reaction Ti(CH3CH(CH3)OH)(CH3CH(CH3)O)3N* → Ti(CH3CH(CH3)O)3N* + CH3CH(CH3)OH* on N/Ti-terminated TiN(100) by rev-vdW-DF2 -> titanium-oxygen distance in the activated complex (bond being broken) 3.68 Å, magnitude of the TS imaginary frequency with the slab atoms held fixed 55 cm⁻¹, Bader charge on the adsorbate in the transition state (net) -1.21 e, zero-point energy correction to the forward activation energy -0.02 eV